According to PBEsol, Al2NbCs3Ge3 (space group P-62m, No. 189) (remark: doubtful: it includes the strain energy of another functional's geometry) has a formation energy from the elements of 0.2 eV/atom.

At the PW91 level, kieserite-type MgH2SeO5 (remark: doubtful: it includes the strain energy of another functional's geometry) shows a formation energy from the elements of -1.3 eV/atom. In experiments on MgH2SeO5 (phase not stated), the formation enthalpy is -1298.2 kJ/mol (powder, 298.15 K, solution calorimetry).